Computed values

tetragonal Ta-Nb-Rh compound Ta2Nb5Rh (I4/mmm), neutral Rh-on-Nb antisite (Rh_Nb) (next to 2 Nb, 2 Rh and 4 Ta), 32-atom supercell, referenced to the pure elements by r2SCAN -> formation enthalpy -0.5 eV
trigonal Ga4B2As5Sb (P3m1), neutral vacant As site (Va_As) (site 1 of 5), 36-atom supercell, referenced to the pure elements by MS-PBEl (remark: doubtful: it includes the strain energy of another functional's geometry) -> formation enthalpy 3.8 eV